CdCu2SiTe2S2 (Fmm2, No. 42) was studied in r2SCAN+rVV10, where its E_f equals -0.37 eV atom⁻¹.

BaCu2S2 (Pnma) was studied in HSE06+D3, where its E_f equals -1.21 eV atom⁻¹.